Computed values

Formula, System, Method, Remark, Harmonic wavenumber of the highest localised defect vibration (host immobilised) [cm-1], Mean q_Bader of that O [e]
interstitial H2O (molecular or as 2 OH) in low-density amorphous InGaZnO₄ (ρ = 5.53 g/cm³), "charge 0, as two hydroxyls, with O bonded to In at 2.14 Å, In at 2.21 Å, In at 2.26 Å, and O bonded to In at 2.14 Å, In at 2.20 Å", r²SCAN, a learned potential made the glass, 3718, -1.29